First-principles data

PBEsol gives tetragonal Tl$_{2}$CdGeS$_{4}$ (space group I-42m) a bulk modulus of 34 GPa.